Within DFT-r2SCAN, PdRhSn₄Sr₂ (Amm2, no. 38) is found to have a minimum Rh–Sn interatomic distance of 2.75 Å, a minimum Pd–Sn interatomic distance of 2.78 Å, a minimum Sr–Rh interatomic distance of 3.22 Å and a minimum Sr–Pd interatomic distance of 3.24 Å.

Within DFT-r2SCAN, PdTi₂V (P4/mmm, no. 123) is found to have a modulus of rigidity of 54.0 GPa, an elastic modulus (E) of 143 GPa, a lateral contraction ratio ν of 0.33, a ρ_calc of 6.84 g cm⁻³, a bulk modulus under hydrostatic loading of 139 GPa and a universal anisotropy factor AU of 0.46.

Within DFT-r2SCAN, CuPdZn (P2₁/m, no. 11) is found to have an ε1 at 633 nm of -7.7 and an imaginary part of the dielectric function at 633 nm of 13.

GaO₇Pr₂Sb (Imma, no. 74) was studied in r2SCAN shifted to the HSE06 gap, where its static index of refraction (electronic only) equals 2.00, its high-frequency dielectric constant ε∞ equals 3.98, its n(589 nm) equals 2.03, its zero-frequency electronic birefringence Δn(0) equals 0.027, its birefringence (λ = 589 nm) equals 0.028 and its constringence equals 37.

Within r2SCAN+rVV10 shifted to the HSE06 gap, C₁₂H₉ClN₂O₄S (Cc, no. 9) is found to have a direct absorption onset at α = 1 μm⁻¹ of 3.10 eV, a computed energy difference ΔE (absorption onset minus band gap) of 0.04 eV, a direct absorption onset at α = 10 μm⁻¹ of 4.05 eV, an α at 589 nm (direct transitions only) of 0.00 per μm and an ideal PCE at 0.5 μm absorber thickness (direct transitions only) of 3.0 %.

Within DFT-r2SCAN, CoIr₂Ni₅ (Pbam, no. 55) is found to have a Bader partial charge averaged over Co sites of 0.42 e, a Bader partial charge averaged over Ni sites of 0.16 e and a Bader partial charge averaged over Ir sites of -0.60 e.

Within DFT-r2SCAN, AlOs₃Si₂ (P4/mmm, no. 123) is found to have an interband part of Im ε(ω) at a photon energy of 3 eV of 10 and an interband part of Im ε(ω) at a photon energy of 5 eV of 9.8.

Within DFT-HSE06, Cs₂HAsO₄·2H₂O (P2₁/c, no. 14) is found to have a computed Eg^dir of 6.08 eV and a computed band gap in the presence of spin-orbit coupling of 6.06 eV.

SeSi (Cmc2₁, no. 36) was studied in r2SCAN+rVV10 shifted to the HSE06 gap, where its static index of refraction (electronic only) equals 2.80, its high-frequency dielectric constant ε∞ equals 7.86, its n(589 nm) equals 2.76, its zero-frequency electronic birefringence Δn(0) equals 0.180, its birefringence (λ = 589 nm) equals 0.646 and its direct absorption onset at α = 1 μm⁻¹ equals 1.15 eV.

Within DFT-r2SCAN, IrNb₂Si₂ (C2/m, no. 12) is found to have an ε1 at 633 nm of 7.1 and an imaginary part of the dielectric function at 633 nm of 27.

MnFeCl4 (C2/m) was studied in r2SCAN+U+rVV10, where its incompressibility equals 25 GPa.

Within DFT-r2SCAN, Zr2Ni21B6 (Fm-3m) is found to have a CIE L* of 78, an a* value of -1, a CIE 1976 b* coordinate of 2 and a metric chroma C*ab of 3.

Within DFT-r2SCAN, AgH₂K (I4̄2d, no. 122) is found to have a mean K Bader volume of 21.0 Å^3, a mean Ag Bader volume of 25.2 Å^3 and a mean H Bader volume of 8.8 Å^3.

Within DFT-r2SCAN, CaMg₂Sr₄ (R3̄m, no. 166) is found to have an interband part of Im ε(ω) at a photon energy of 3 eV of 3.4 and an interband part of Im ε(ω) at a photon energy of 5 eV of 2.1.

Within r2SCAN+rVV10, Fr₄P₂S₆ (C2/m, no. 12) is found to have a minimum P–S interatomic distance of 2.03 Å and a minimum Fr–S interatomic distance of 3.51 Å.

Within r2SCAN+U, KO₅PU (C2/c, no. 15) is found to have an energy above the convex hull of 39 meV per atom and a ρ_calc of 5.13 g cm⁻³.

Al₂BiLaO₆ (Imm2, no. 44) was studied in DFT-r2SCAN, where its computed band gap Eg equals 3.9 eV.

Cu₂Gd₂O₂SeTe (P4mm, no. 99) was studied in DFT-r2SCAN, where its energy above the convex hull equals 49 meV per atom, its atomization energy per atom equals 5.35 eV/atom, its ρ_calc equals 7.92 g cm⁻³ and its formation energy per atom including spin-orbit coupling equals -2.060 eV/atom.

BrCl₂INb (Immm, no. 71) was studied in r2SCAN+rVV10, where its effective electron mass in the c direction equals 2.0 m₀, its effective electron mass in the a direction equals 3.5 m₀ and its electron effective mass me* along the b direction equals 3.8 m₀.

F₂O₅Rb₃U₂ (Cmcm, no. 63) was studied in DFT-HSE06, where its max. abs. magnetic moment per U atom (within atomic spheres) equals 1.68 μB.

CdNdNi₄ (F4̄3m, no. 216) was studied in DFT-r2SCAN, where its interband part of Im ε(ω) at a photon energy of 0.5 eV equals 59, its interband part of Im ε(ω) at a photon energy of 0.75 eV equals 58, its interband part of Im ε(ω) at a photon energy of 1 eV equals 55, its interband part of Im ε(ω) at a photon energy of 1.25 eV equals 38, its interband part of Im ε(ω) at a photon energy of 1.5 eV equals 34 and its interband part of Im ε(ω) at a photon energy of 2 eV equals 20.

Within DFT-r2SCAN, ordered LaIn₀.₇₅Ga₀.₂₅ (P4/mmm, no. 123) is found to have an interband part of Im ε(ω) at a photon energy of 0.5 eV of 25, an interband part of Im ε(ω) at a photon energy of 0.75 eV of 40, an interband part of Im ε(ω) at a photon energy of 1 eV of 50, an interband part of Im ε(ω) at a photon energy of 1.25 eV of 43, an interband part of Im ε(ω) at a photon energy of 1.5 eV of 34 and an interband part of Im ε(ω) at a photon energy of 2 eV of 23.

NbPd6In (P4/mmm) was studied in DFT-r2SCAN, where its modulus of rigidity equals 79.6 GPa, its elastic modulus (E) equals 209 GPa, its lateral contraction ratio ν equals 0.31, its ρ_calc equals 11.3 g cm⁻³, its bulk modulus under hydrostatic loading equals 183 GPa and its universal anisotropy factor AU equals 0.29.

Within r2SCAN shifted to the HSE06 gap, K2Zn5As4 (Cmcm) is found to have a static index of refraction (electronic only) of 3.34, a high-frequency dielectric constant ε∞ of 11.2, a n(589 nm) of 4.21, a zero-frequency electronic birefringence Δn(0) of 0.096, a birefringence (λ = 589 nm) of 0.216 and a direct absorption onset at α = 1 μm⁻¹ of 1.51 eV.

Rb2ThI4Cl2 (C2/m) was studied in r2SCAN+rVV10 shifted to the HSE06 gap, where its direct absorption onset at α = 1 μm⁻¹ equals 4.29 eV, its computed energy difference ΔE (absorption onset minus band gap) equals 0.23 eV, its direct absorption onset at α = 10 μm⁻¹ equals 4.38 eV, its α at 589 nm (direct transitions only) equals 0.00 per μm and its ideal PCE at 0.5 μm absorber thickness (direct transitions only) equals 0.0 %.

In₁₁O₂₄Sb₃ (P1, no. 1) was studied in DFT-HSE06, where its computed Eg^dir equals 2.66 eV, its computed band gap in the presence of spin-orbit coupling equals 2.65 eV and its computed smallest direct gap including spin–orbit coupling (SOC) equals 2.66 eV.

Within DFT-r2SCAN, AuCaMg₃ (P2₁/m, no. 11) is found to have a bandwidth of hyperbolic dispersion of 0.00 eV and a ⟨ε2^inter⟩ (800–2500 nm) of 47.

Within r2SCAN+rVV10, AgGdSSe₂Sr (Cmcm, no. 63) is found to have an a-axis hole effective mass of 0.64 m₀, a mh* (∥ b) of 0.95 m₀ and a hole eff. mass (c direction) of 1.3 m₀.

Within r2SCAN+U, CaFe₂HO₉P₂ (Pbam, no. 55) is found to have an abs(CQ) for H of 0.242 MHz and a highest ν_NQR(H) of 0.185 MHz.

Cs3VS4 (Pnma) was studied in r2SCAN+rVV10, where its modulus of rigidity equals 6.9 GPa, its elastic modulus (E) equals 18.6 GPa, its lateral contraction ratio ν equals 0.34, its ρ_calc equals 3.58 g cm⁻³, its bulk modulus under hydrostatic loading equals 20.0 GPa and its universal anisotropy factor AU equals 0.36.

Within DFT-r2SCAN, NbVRh2 (P4/mmm) (remark: With all its spins parallel, the crystal lies 6.7 meV per spin above this order in r2SCAN, which is far more than in the model. So its spins don't follow the model, and none of these values can be relied on) is found to have a ΘCW of 299 K.

Cu₂MnPd₄Te (R3̄m, no. 166) was studied in DFT-r2SCAN, where its unsigned on-site spin magnetic moment (Mn, w/ SOC) equals 4.19 μB.